Computed values

Task: estimate the PET-MAD-S 1.6 (machine-learned potential) result for Zr substituting for Hf in SrHfIr2Al in I-4m2 (1 in 5).
Answer: substitution energy E_sub 0.0 eV

Q: What does MACE-MPA-0+D3(BJ) (machine-learned potential) give for a tantalum-for-silver substitution (TaAg) in chalcopyrite silver gallium telluride (1 in every 8 substituted)?
A: The substitution energy E_sub is 2.7 eV.